Task: estimate the PET-MAD, in a cluster expansion on structures that the potential relaxed and DFT didn't result for ZrPtGe (F-43m) (pair: Ge Zr) (remark: or higher).
Answer: disordering temperature by a learned potential's cluster expansion 4000 K and temperature of full disorder by a learned potential's cluster expansion 4000 K